DFT results

With HSE06 hybrid DFT, we obtain for an O vacancy holding one H in amorphous Ga-Zn oxide (Ga:Zn = 1:5) (mean over 6 sites with 1 Ga + 3 Zn around the site) (remark: a learned potential made the glass; not checked against measurements; leaves out levels buried in the valence band; some of its traps are shallow in r2SCAN, and may ionise in a larger cell) a filled KS defect level referenced to the conduction-band minimum, charge -1 of -1.15 eV.
Calculations on H interstitial in 1:3:2 (In:Ga:Zn) amorphous In-Ga-Zn oxide (mean across sites) with HSE06 (relaxed in HSE06) (remark: a learned potential made the glass; not checked against measurements; leaves out levels buried in the valence band, so may be too shallow; some of its traps are shallow in r2SCAN, and may ionise in a larger cell) yield a filled Kohn-Sham defect level relative to the conduction band minimum (charge -1, as a hydroxyl beside two trapped electrons) of -1.35 eV.
Calculations on H interstitial in an amorphous Ga-Zn mixed oxide (Ga:Zn = 5:1 by moles of metal) (mean across sites) with HSE06 hybrid DFT (remark: a learned potential made the glass; not checked against measurements; leaves out levels buried in the valence band, so may be too shallow; some of its traps are shallow in r2SCAN, and may ionise in a larger cell) yield a filled Kohn-Sham defect level relative to the conduction band minimum (charge -1, as a hydroxyl beside two trapped electrons) of -1.99 eV.
Calculations on H interstitial in an amorphous Ga-Zn mixed oxide (Ga:Zn = 1:1 by moles of metal) (mean across sites) with HSE06 (relaxed in HSE06) (remark: a learned potential made the glass; not checked against measurements; leaves out levels buried in the valence band, so may be too shallow; some of its traps are shallow in r2SCAN, and may ionise in a larger cell) yield a filled Kohn-Sham defect level relative to the conduction band minimum (charge -1, as a hydroxyl beside two trapped electrons) of -1.66 eV.
With HISS, we obtain for H interstitial in an amorphous In-Zn mixed oxide (In:Zn = 1:5 by moles of metal) (mean across sites) (remark: a learned potential made the glass; not checked against measurements; leaves out levels buried in the valence band, so may be too shallow; some of its traps are shallow in r2SCAN, and may ionise in a larger cell) a filled Kohn-Sham defect level relative to the conduction band minimum (charge -1, as a hydroxyl beside two trapped electrons) of -1.00 eV.
Calculations on vacant O site in amorphous In–Ga–Zn oxide (In:Ga:Zn = 3:1:2) (O-site coordination 2 In + 1 Ga + 1 Zn, mean of 3 sites) with HSE06 hybrid DFT (remark: a learned potential made the glass; probably too shallow; leaves out levels buried in the valence band; some of its traps are shallow in r2SCAN, and may ionise in a larger cell) yield a filled KS defect level referenced to the conduction-band minimum, charge 0 of -1.15 eV.
Calculations on V_O defect in amorphous In-Zn oxide, In/Zn = 2/1 (mean across sites) with HSE06 (relaxed in HSE06) (remark: a learned potential made the glass; probably too shallow; leaves out levels buried in the valence band, so may be too shallow; some of its traps are shallow in r2SCAN, and may ionise in a larger cell) yield a filled KS defect level referenced to the conduction-band minimum, charge 0 of -0.93 eV.
With DD-PBE0, we obtain for vacant O site in amorphous In–Ga–Zn oxide (In:Ga:Zn = 4:1:1) (mean across sites) (remark: a learned potential made the glass; may be too deep; leaves out levels buried in the valence band, so may be too shallow; some of its traps are shallow in r2SCAN, and may ionise in a larger cell) a filled KS defect level referenced to the conduction-band minimum, charge 0 of -1.68 eV.
With HSE06 hybrid DFT, we obtain for V_O defect in amorphous In-Ga oxide, In/Ga = 1/5 (O site adjacent to 4 × Ga, average of 3 such sites) (remark: a learned potential made the glass; probably too shallow; leaves out levels buried in the valence band) a filled KS defect level referenced to the conduction-band minimum, charge 0 of -1.76 eV.
With DD-PBE0, we obtain for H interstitial in 2:2:1 (In:Ga:Zn) amorphous In-Ga-Zn oxide (mean across sites) (remark: a learned potential made the glass; not checked against measurements; leaves out levels buried in the valence band, so may be too shallow; some of its traps are shallow in r2SCAN, and may ionise in a larger cell) a filled Kohn-Sham defect level relative to the conduction band minimum (charge -1, as a hydroxyl beside two trapped electrons) of -1.83 eV.
With HSE06 (relaxed in HSE06), we obtain for an O vacancy holding one H in amorphous In-Ga-Zn oxide (In:Ga:Zn = 5:1:6) (mean over sites) (remark: a learned potential made the glass; not checked against measurements; leaves out levels buried in the valence band, so may be too shallow; some of its traps are shallow in r2SCAN, and may ionise in a larger cell) a filled KS defect level referenced to the conduction-band minimum, charge -1 of -0.67 eV.
Calculations on interstitial H in amorphous In-Ga-Zn oxide (In:Ga:Zn = 1:1:4) (mean over sites) with HISS (remark: a learned potential made the glass; not checked against measurements; leaves out levels buried in the valence band, so may be too shallow; some of its traps are shallow in r2SCAN, and may ionise in a larger cell) yield a filled Kohn-Sham defect level relative to the conduction band minimum (charge -1, as a hydroxyl beside two trapped electrons) of -1.34 eV.